Calculated properties

(1,5-cyclooctadiene)(ethylcyclopentadienyl)iridium adsorbed on α-cristobalite SiO2(101) with 4.9 single silanols per nm² (coverage 0.61 per nm², intact) was studied in ωB97M-V//r2SCAN+rVV10 (remark: the same calculation in r2SCAN+rVV10 missed its lab check), where its E_ads (negative for stable adsorption) equals -1.08 eV.